Computed values

Crystal; Case; Method; Remark; Result
N_2O≡Si• dangling bond with added S, near the Si₄O₅N₂/Si(001) interface; 1.9 Å into the a-Si₄O₅N₂ from interface 1; HSE06; "one site in one model; this method missed its lab check"; isotropic S-33 hyperfine coupling of the atom with the most spin (charge state 0) 15.0 MHz
V_O with added S near the a-HfO₂/a-In₂O₃ interface; 5.4 Å into the a-HfO₂ from interface 1; HSE06; "one site in one model; this method missed its lab check"; isotropic S-33 hyperfine coupling of the atom with the most spin (charge state +1) 12.7 MHz